Ti2CN (I41/amd, tetragonal), interstitial F (F_i) diffusion, at rest F takes a site of N and pushes that atom out, in the slowest direction, within the (001) plane | RPBE + harmonic transition-state theory on rescaled r2SCAN geometries and vibrations (remark: not checked against measurements; the lowest interstitial has a host atom off its site, which may take a high barrier to reach; in the undisturbed crystal it would dissolve less, bind to vacancies much more strongly and perhaps move faster; most of the impurity would be trapped at vacancies, so a measured diffusivity would be lower; reaching this path from the most stable site may cost more) | log10 of the diffusion coefficient in m²/s at 100 °C -39.3 | log10 of the diffusion coefficient in m²/s at 400 °C -25.2 | log10 of the diffusion coefficient in m²/s at 800 °C -18.6 | activation energy for diffusion from the Arrhenius slope at 400 °C 2.35 eV | log10 of the diffusion pre-exponential factor D0 (m²/s) at 400 °C -7.6
wurtzite GaN (P63mc), interstitial Mo, charge +4, atom: Mo with 5 N at 1.75 to 2.26 Å and 5 Ga at 2.44 to 2.63 Å, part of the defect | r2SCAN ΔSCF (remark: such values missed their lab check, which had only other elements; less sure, as charge may have moved towards the hole) | Mo 3d binding energy minus that of molybdenum substituting for gallium in charge state +3 -1.08 eV | final-state screening term in ΔEB(Mo 3d) relative to Mo_Ga(q = +3) 0.22 eV
Pt(MeCp)Me3 adsorbed on bare rutile TiO2(110), coverage 0.87 per nm², intact | ωB97M-V//r2SCAN+rVV10 (remark: not checked against measurements; depends on the slab's thickness) | E_slab+ads − E_slab − E_ads,free -1.24 eV
Ru (P63/mmc, hexagonal), interstitial-substitutional C-S pair (S on the Ru site), 96-site supercell, 2.45 Å apart, sharing no host neighbours, C beside 5 Ru | DFT-r2SCAN | offset Δr(S) from the lattice site 0.65 Å
amorphous In-Zn oxide (In:Zn = 5:1), O atom (bonded to 3 In; 2.82 Å from the defect) at two interstitial H from a split H2 (charge 0; as one H on metal and a hydroxyl; the metals nearest to either H are In at 1.8 Å, Zn at 2.3 Å, In at 2.6 Å, In at 2.8 Å and In at 3.2 Å) | LAK on r2SCAN geometries (remark: such values missed their lab check; a learned potential made the glass) | ¹⁷O quadrupolar coupling constant C_Q 4.38 MHz
rutile SnO2 (P42/mnm), Tc on Sn's site, net spin 1 μB at charge +2 and 2 μB at charge +1 | DD-r2SCAN | (+/2+) double donor level above the valence band 1.12 eV | (+/2+) double donor level below the conduction band 2.87 eV
monoclinic Ga2O3, O-site S paired with O-site C (S_O–C_O), charge +1, spin 1/2, on the O site with 3 Ga at a mean 1.91 Å and the O site with 3 Ga at a mean 1.91 Å, about C1 symmetry, nucleus: Ga with 5 O at 1.92 to 2.02 Å, 2.64 Å from the atom with the most spin | DFT-HSE06 (remark: this charge is never the stable one; the isotropic part lacks core polarization) | ⁶⁹Ga principal hyperfine coupling constant (smallest in magnitude) 26.8 MHz | ⁶⁹Ga principal hyperfine coupling constant (second largest in magnitude) 26.9 MHz | ⁶⁹Ga A-tensor eigenvalue of largest magnitude 49.0 MHz
amorphous gallium zinc oxide with an atomic Ga:Zn ratio of 5:1, O atom (bonded to 2 Ga and 1 Zn; 2.82 Å from the defect) at an O vacancy with one H 2.2 Å away (charge -1; as H on metal; the missing O was bonded to 2 Ga and 1 Zn; the metals nearest to the vacant site are Ga at 1.4 Å, Ga at 1.6 Å, Zn at 2.4 Å, Ga at 2.7 Å and Zn at 3.1 Å) | LAK on r2SCAN geometries (remark: such values missed their lab check; a learned potential made the glass; metals trap two of the electrons) | ¹⁷O quadrupolar coupling constant C_Q 5.11 MHz
an extra F atom in amorphous Ru37Ta37N26, in one cell, at the highest saddle of the easiest endless path, with nearby atoms Ta 2.07, Ta 2.12, Ru 2.17 Å away, without zero-point energy | RPBE on rescaled r2SCAN geometries (remark: not checked against measurements; a most stable site has a host atom moved to another place, and a lower one may have been missed; for H in metallic glasses such barriers are mostly above the measured ones; a learned potential made the glass) | diffusion activation energy 2.67 eV
bare monoclinic HfO2(-111), N atom (bonded to 2 C and Si, and to Hf of the surface) of intact adsorbed SiH3(NiPr2), coverage 0.76 per nm² | r2SCAN+rVV10 (remark: at best metastable, as a reacted form is lower) | min. N-C bond distance 1.50 Å | length of the longest nitrogen–carbon bond 1.51 Å | nitrogen–silicon bond length 1.86 Å | length of the N-Hf bond to the substrate 2.49 Å | vertical distance above the highest heavy atom of the adsorbate-free surface 1.6 Å
monoclinic ZrO2, Zr-site Sc paired with O-site N (Sc_Zr–N_O), in its lowest form at each charge | DD-r2SCAN (remark: the spin is unsure; not checked against measurements) | minimum eigenvalue of the elastic dipole tensor P(q = +2), electron chemical potential at the VBM (positive for a defect that expands the host) -4.9 eV | intermediate principal value of the elastic dipole tensor (positive = expansive) for charge state +2, Fermi level at the VBM -0.7 eV | largest eigenvalue of the defect force-dipole tensor at charge +2, with the Fermi level at the valence band edge (positive when the defect expands the lattice) 8.5 eV
Mo (Im-3m, cubic), Cl_Mo-O_i pair, 108-site supercell | DFT-r2SCAN (remark: not checked against measurements; the interaction reaches far, so further shells and periodic images may matter; only an order of magnitude, with no vibrational entropy) | base-10 logarithm of the mass-action constant for pair formation at 100 °C (dilute solution, concentrations per host atom) 27.2 | base-10 logarithm of the mass-action constant for pair formation at 400 °C (dilute solution, concentrations per host atom) 14.8
the fourth transition state in the aqueous cleavage of the Si-H bond of SiF3-H by NH2O⁻, 3 further explicit waters, etchant at 1 mol/L, associative path; at this point: Si-H breaks and H transfer | ωB97M-V/SMD//B3LYP-D4 | Wiberg bond order (WBO) of the silicon–hydrogen bond to the leaving group 0.32 | IAO net charge q(Si) of the central atom 1.85 e | IAO atomic charge on the departing H atom -0.20 e
3C-SiC (F-43m), Co on Si's site, 3C polytype, charge -2, spin 3/2, about Td symmetry, nucleus: C with 3 Si at 1.82 Å and 1 Co at 2.02 Å, 2.02 Å from the atom with the most spin, mean of 4 alike | DFT-HSE06 | A_iso(¹³C) -1.52 MHz | b(¹³C) (where A∥ = a + 2b) 1.92 MHz | local spin population from Voronoi analysis 0.050 electrons | PAW-sphere p spin population of the atom 0.014 electrons
alpha-quartz SiO2 (P3221), Ga on Si's site next to S on O's site, charge +2, C1 symmetry, local vibrational mode: the only one, mainly a stretch of O-S, in a phonon gap | PBEsol at r2SCAN's lattice (remark: its lab check passed, but had no case like this; may lie within the host's longitudinal optical band) | mode frequency (harmonic) 866 1/cm
zincblende CdTe (F-43m, cubic), Te-site As paired with Te-site As (As_Te–As_Te), charge +2, atom: Cd with 1 As at 2.63 Å and 3 Te at 2.73 to 3.23 Å, 2.6 Å from the defect | DFT-r2SCAN | QTAIM atomic charge of Cd in the ground state 0.56 e | change in Cd Bader charge relative to the perfect crystal -0.04 e
H interstitial in 3:1:2 (In:Al:Zn) amorphous In-Al-Zn oxide, Fermi level at the conduction band minimum, against ½H2 | HSE06 (relaxed in HSE06) (remark: a learned potential made the glass; the activation energy is too high, to judge by measurements on In-Ga-Zn oxides) | σ(E_f,min + Em,LR) over samples, q = +1 0.06 eV
Co (P63/mmc, hexagonal), in tension along [0001], other stresses relaxed | DFT-PBEsol (remark: past the first instability in PBEsol) | ΔV/V0 at 12.5% tensile strain 8.3 % | ΔV/V0 at 15% tensile strain 10.1 % | ΔV/V0 at 17.5% tensile strain 11.9 % | ΔV/V0 at 20% tensile strain 13.7 % | ΔV/V0 at 22.5% tensile strain 15.5 % | ΔV/V0 at 25% tensile strain 17.4 %
decomposition of AlH(CH3)2* to AlH(CH3)* + CH3* on CH3-covered Al/Ir-terminated IrAl(110) at 7.8 CH3/nm², 1.02 nm² cell | rev-vdW-DF2 (remark: this method missed its lab check on clean surfaces' barriers; the saddle has no imaginary mode on a rigid slab; the surface itself rearranges; the layer rearranges into a higher form than its reference, and a lower one may exist; any barrier to entering the layer is left out) | ETS − E(gas-phase reactant) 1.16 eV
amorphous gallium zinc oxide with an atomic Ga:Zn ratio of 1:5, O atom (bonded to 1 Ga and 2 Zn; 3.58 Å from the defect) at an O vacancy holding one H (charge +1; as H on metal; the missing O was bonded to 1 Ga and 2 Zn; nearest metals Zn at 1.7 Å, Zn at 1.8 Å, Ga at 2.9 Å, Zn at 3.0 Å and Zn at 3.5 Å) | LAK on r2SCAN geometries (remark: such values missed their lab check; a learned potential made the glass) | ¹⁷O quadrupolar coupling constant C_Q 4.46 MHz
surface reaction CH2CCH2_ads → CH2CCH_ads + H_ads on single-crystal Pt(111) | optB88-vdW//rev-vdW-DF2 (remark: the same calculation in rev-vdW-DF2 missed its lab check) | reaction barrier measured from the adsorbed reactant 0.87 eV | ETS − E(gas-phase reactant) -1.41 eV
perovskite-phase BaTiO3 with Pb occupying 1 of the Ba sites in 8 formula units, stress-free, space group R3m | HSE06 on r2SCAN+rVV10 geometries (remark: not checked against measurements) | calculated bandgap energy 3.88 eV
zincblende GaAs (F-43m, cubic), Ga-on-As antisite paired with As-site C (Ga_As–C_As), charge -1, atom: As with 4 Ga at 2.45 to 2.51 Å, 3.9 Å from the defect | r2SCAN ΔSCF (remark: such values missed their lab check; one k-point can split like atoms by about 0.3 eV) | As 3d binding energy shift with respect to the pristine bulk -0.39 eV | As 3d initial-state CLS vs. defect-free bulk -0.36 eV | screening contribution to the As 3d binding-energy shift with respect to the pristine crystal -0.03 eV
180°-rotated stack of CdI2-type monolayer ZnBr2 on monolayer PtSe2 with AbC BaC registry, sites lettered from the bottom, anions in capitals, strained to a common lattice | r2SCAN+rVV10 (remark: not checked against measurements) | valence-band maximum (VBM) energy referenced to the upper vacuum level, at a fraction 0.10 of the path from Γ to K -5.852 eV | layer-projected weight of the valence band maximum (VBM) on layer 1 from the bottom 100 % | layer-projected weight of the valence band maximum (VBM) on layer 2 from the bottom 0.00 % | conduction band minimum (CBM) relative to the top-side vacuum level, at 0.44 of the way from Γ to M -4.244 eV | CBM weight on layer 1 from the bottom 98 % | CBM weight on layer 2 from the bottom 2 %
La,V-codoped polar orthorhombic ZrO2 (Pca2₁) with 9.38% La and 9.38% V on the cation sites, stress-free, one quasi-random Zr26La3V3O64 cell, uniform polarization reversal with oxygen crossing the cation planes, through Pbcm | r2SCAN+rVV10 (remark: the polar phase is strongly distorted) | mean anion travel with respect to the cation sublattice 0.893 Å | path-averaged effective charge of an anion -2.05 e
amorphous Ga-Zn oxide (Ga:Zn = 1:2), O vacancy holding one H (charge 0; as H on metal; the missing O was bonded to 1 Ga and 3 Zn; nearest metals Ga at 2.0 Å, Zn at 2.0 Å, Zn at 2.5 Å, Zn at 2.5 Å and Zn at 2.8 Å) | HSE06 on r2SCAN geometries (remark: not checked against measurements; a learned potential made the glass; this form is never the stable one in HSE06) | second-moment width √M2 of the full In, Ga and H ESR hyperfine envelope 1.7 mT | square root of the second central moment of the full EPR spectrum due to In, Ga and H hyperfine interactions without the nucleus contributing most 0.8 mT | spin PR (fraction of the ~160-atom supercell) 0.036
acac* + O* → CH3C(O)CHC(CH2)O* + OH* on the Rh(100) surface, acac: acetylacetonate | harmonic transition-state theory on rev-vdW-DF2 (remark: this method missed its lab check on barriers) | log10 of the site-normalized forward rate constant in s⁻¹ at unit coverages, 200 °C 4.3 | log10 of the site-normalized forward rate constant in s⁻¹ at unit coverages, 300 °C 5.6 | log10 of the site-normalized forward rate constant in s⁻¹ at unit coverages, 400 °C 6.6 | 300 °C reverse rate constant per site at unit coverages, log10(k/s⁻¹) 3.1
amorphous InGaZnO4 of low density (4.75 g/cm³), O atom (neighbours Zn at 2.00 Å (which has 4 O), Zn at 2.05 Å (4 O), In at 2.11 Å (6 O), In at 2.15 Å (5 O)), defect-free, quenched sample 6, 1 eV broadening, energy scale calibrated to ZnO's measured peak | LAK with a full core hole on r2SCAN geometries (remark: such values missed their lab check; a learned potential made the glass) | photon energy at which the O K-edge absorption cross section first reaches 0.25 Mb 531.73 eV | O K-edge absorption centroid position in the 528–548 eV window 538.50 eV | O K-edge XAS peak position (1st of 3 peaks) 533.8 eV | energy of the 2nd of 3 peaks in the O K-edge XANES 537.5 eV | O K-edge absorption peak energy (3rd of 3 peaks) 541.1 eV
amorphous indium zinc oxide with an atomic In:Zn ratio of 1:3, In atom (bonded to 6 O; to 5 O without the defect; 3.48 Å from the defect) at an O vacancy (charge +2; the missing O was bonded to 3 In and 1 Zn; nearest metals In at 2.0 Å, Zn at 2.3 Å, In at 2.4 Å, In at 2.7 Å and In at 3.5 Å) | LAK on r2SCAN geometries (remark: such values missed their lab check, which had only other elements; a learned potential made the glass; includes a lasting rearrangement of the glass) | nuclear quadrupole interaction constant C_Q(¹¹⁵In) -232 MHz
NbN (P-6m2, hexagonal), vacancy-assisted Zn migration, on Nb's site, paired with a vacancy of Nb | optB86b-vdW on r2SCAN geometries (remark: not checked against measurements; activation energies built on it missed their lab check) | migration barrier within the (001) plane 2.47 eV | upper bound on the 3D migration barrier 3.60 eV | highest transition-state energy among the impurity hops, referenced to the ground-state impurity–vacancy complex 0.83 eV
Ge-I, Ti interstitial defect (Ti_i), at the measured lattice, charge +2, spin 1, about C3v symmetry, nucleus: Ge with 4 Ge at 2.44 to 2.45 Å, 6.18 Å from the atom with the most spin, mean of 3 alike | DFT-HSE06 (remark: the isotropic part lacks core polarization) | ⁷³Ge hyperfine principal value A1 (ordered by increasing magnitude) -1.23 MHz | ⁷³Ge A-tensor principal component (second largest in magnitude) -1.27 MHz | germanium-73 hyperfine interaction along the principal axis of strongest coupling -1.43 MHz
SiH2I(ads) on TaSi2(10-12) with Si termination and a precoverage of 11.8 Si/nm², 1.53 nm² cell | optB88-vdW//rev-vdW-DF2 (remark: the same calculation in rev-vdW-DF2 missed its lab check on clean surfaces) | formation energy referenced to gas-phase SiH4, HI and H2 -1.77 eV | shift in adsorption energy vs. the clean surface (positive if weaker) -0.03 eV